Compound & Space group & Case & Functional & Remark & Result \\
\hline
gas-phase reaction AlH(CH3)2 + CH3CH2OH → Al(CH3CH2O)(CH3)2 + H2 & - & - & CCSD(T)//ωB97X-D3(BJ) & the same calculation in ωB97M-V missed its lab check on activation energies & enthalpy of activation at 298 K (singlet pathway, from separated reactants) -34.3 kJ mol⁻¹ \\
amorphous Mo36Si54C10 & - & melt-quenched & r²SCAN on PBEsol geometries & some light atoms bonded to each other; a learned potential made the glass & density of states at the Fermi level 0.40 states/(eV atom) \\
amorphous multicomponent oxide with In, Ga and Zn cations in a mole ratio of 2:3:1 & - & O atom (bonded to 2 In and 1 Ga; 3.83 Å from the defect) at an O vacancy holding one H (charge -1; as H on metal; the missing O was bonded to 3 In; nearest metals In at 1.8 Å, In at 2.3 Å, In at 2.5 Å, Zn at 2.9 Å and Ga at 3.0 Å) & r2SCAN & not checked against measurements; a learned potential made the glass; metals trap two of the electrons, and in HSE06 such forms are almost never as stable as charge +1; without the cell's charged background, about 0.2 eV higher per unit of positive charge; with the core hole its sign may differ & initial-state O 1s binding energy relative to the average for oxygen in the defect-free film -0.01 eV; O 1s BE shift (initial state only, same atom, defective minus pristine) -0.08 eV \\
a bilayer of GaSe-type Ga2SSe (Se-Ga-Ga-S from the bottom) on HfS2 sliding from AbC AbbA to AbC BccB stacking & - & sites lettered from the bottom, anions in capitals, strained to a common lattice & r²SCAN+rVV10 & not checked against measurements & interlayer binding energy (in AbC AbbA stacking) 16.28 meV/Å²; E_barrier for interlayer sliding out of AbC AbbA stacking 16.80 meV per unit cell; area-normalised sliding barrier out of AbC AbbA stacking 1.459 meV/Å²; ΔE_s per unit cell, starting from AbC BccB stacking 8.28 meV per unit cell \\
Si2N2O & Cmc21 & Mn on Si's site, charge 0, spin 3/2, about C1 symmetry, nucleus: Si with 1 O at 1.62 Å and 3 N at 1.72 to 1.73 Å, 3.13 Å from the atom with the most spin & HSE06 & the isotropic part lacks core polarization & ²⁹Si A-tensor principal component of least magnitude -7.04 MHz; middle principal silicon-29 HFC value by magnitude -7.27 MHz; ²⁹Si A-tensor eigenvalue of greatest magnitude -9.65 MHz \\
bare silicon (001) wafer surface, 2×1 reconstructed & - & reaction C (second layer) + Si (top layer) → C (top layer) + Si (second layer) (direct exchange between the top two layers; the two bonded atoms swap places directly, with no adatom or vacancy to help), 2.36 nm² cell & rev-vdW-DF2//r²SCAN+rVV10 & not checked against measurements; a bare dimer is flat rather than buckled in some state; the reference surface relaxed to a lower form & energy of the products relative to the reactants -0.34 eV; reaction energy into the product at the optimal site identified -0.44 eV \\
am-In2O3 & - & In atom (bonded to 6 O; 2.72 Å from the defect) at interstitial H (charge +1; as a hydroxyl; nearest metals In at 2.4 Å, In at 2.7 Å, In at 2.8 Å, In at 2.9 Å and In at 3.7 Å) & r2SCAN & such values missed their lab check, which had only other elements; a learned potential made the glass & quadrupole coupling constant C_Q of ¹¹⁵In -152 MHz; electric field gradient asymmetry parameter 0.32 \\
amorphous multicomponent oxide with In, Ga and Zn cations in a mole ratio of 1:3:6 & - & O atom (bonded to 2 Ga and 1 Zn; 3.45 Å from the defect) at interstitial H (charge -1; as H on metal; nearest metals Zn at 1.6 Å, In at 2.2 Å, Zn at 2.6 Å, Ga at 2.7 Å and Ga at 3.1 Å) & LAK on r²SCAN geometries & such values missed their lab check; a learned potential made the glass; usually not the lowest form at this charge; includes a lasting rearrangement of the glass & electric quadrupole coupling constant C_Q of the O-17 nucleus 4.52 MHz \\
(0001) surface of β-Si3N4 terminated by NH2 (6.0 nm⁻²) and NH (6.0 nm⁻²) & - & etch step (*N)2(*NH)SnF + HCl(g) → (*N)2SnClF···*NH2 (HCl adding across the Sn-N back bond (to *NH); Sn in place of the reacting Si atom), 1.50 nm² cell & r²SCAN+rVV10 & - & length of the newly formed Sn–Cl bond in the product 2.46 angstrom; length of the newly formed N–H bond in the product 1.05 angstrom \\
the second transition state in the aqueous cleavage of the Ge-Ge bond of GeH-Ge at a corner of a ten-atom cage cut from germanium and capped with H, as on a (111) face (a cluster model of germanium) by water & - & 3 further explicit waters, in pure water, direct path with no adduct; at this point: H transfer & ωB97M-V/SMD//B3LYP-D4 & - & charge of the central Ge in Knizia's intrinsic atomic orbital scheme 0.54 e; IAO-derived partial atomic charge on the Ge being displaced -0.14 e \\
2-atom rhenium nucleus on the surface of monolayer MoSe2 & - & - & r²SCAN+rVV10 & this method missed its lab check; reactions weren't searched for, so a lower one may exist & ΔE (surface-bond-breaking vs lowest-energy intact configuration) -3.29 eV \\
orthorhombic (Pca2_1) HfO2(111) ferroelectric capacitor with Ru(0001) electrodes at zero bias & - & 8 cation planes thick, hcp Ru strained to fit the film, abrupt single-domain model, polarization counted from cubic fluorite & TASK on r²SCAN+rVV10 geometries & the same calculation in HSE06 missed its lab check & n-type Schottky barrier with polarisation pointing away from the interface 2.59 eV; n-type SBH (polarization into the interface) 2.86 eV; φ_Bp at the interface where P points from the electrode into the film 3.23 eV; hole injection barrier at the electrode to which the polarization points 2.96 eV \\
AlN & - & nearest-neighbor V_N–Ga_Al pair, net spin 1 μB at charge 0 and 0 μB at charge -1, in a metastable form at charge 0 & HISS + one-dimensional multiphonon theory with HSE06 coupling & such values missed their lab check badly, and real capture can be far faster & electron-capture cross section of the 0 charge state at 300 K, direct multiphonon process 6.4e-19 cm² \\
MoOF4 on Si-precovered Mo(110) (10.7 Si/nm²) & - & 1.12 nm² cell & rev-vdW-DF2 & - & shortest F-Si distance (adsorbate F, surface Si) 1.70 angstrom; d_max(Mo-F) within the adsorbate 2.23 angstrom; length of the Mo–O bond in the adsorbed state 1.67 angstrom \\
ZrO2 in non-crystalline form & - & reaction Zr-O + CH3OH → Zr-OCH3 + H-O of one molecule with one Zr-O bond, at one 2.18 Å bond picked for a low product, with the attacked Zr bonded to 6 O, and the leaving O to 4 Zr at angles of 100°, 103° and 106° to the bond, at the transition state & r²SCAN+rVV10 & a learned potential made the glass; other bonds change too; the attacked bond doesn't fully break & imaginary frequency ω_i of the unstable mode in an otherwise rigid glass 898 1/cm; interatomic distance from the attacked Zr center to the leaving-group O 2.14 angstrom; distance between the attacked Zr and the O of the molecule 2.66 angstrom; distance of the transferred hydrogen atom from the molecule's oxygen atom 1.18 angstrom; distance between the leaving-group oxygen and the transferring hydrogen 1.31 angstrom \\
Al(acac)Cl2* → AlCl2* + acac* (acac = acetylacetonate) over the Al termination of Ni2Al3(10-11) & - & acac: acetylacetonate & harmonic transition-state theory on rev-vdW-DF2 & this method missed its lab check on barriers; DFT didn't follow the whole path & log10 k_fwd (s⁻¹) at 200 °C 0.2; log10 k_fwd (s⁻¹) at 300 °C 2.5; log10 k_fwd (s⁻¹) at 400 °C 4.2; log10 of the reverse rate coefficient in s⁻¹ per surface site at 300 °C, for unit coverages of the reacting species 5.6; log10 of the fraction of gas-phase collisions with the surface that lead to reaction at 300 °C 0.0 \\